Simulation summary

compound & symmetry & method & resistivity at 300 K [μΩ cm] \\
\hline
Zr$_2$Fe$_3$Si & P6$_3$/mmc, no. 194 & DFT (PBEsol) & 35 \\
Eu$_4$Ir & I4$_1$/amd, no. 141 & DFT (PBEsol) & 76 \\
CsCl-type ScZn & - & r2SCAN meta-GGA & 20 \\
BaGe$_6$ & Cmcm, no. 63 & r2SCAN meta-GGA & 42 \\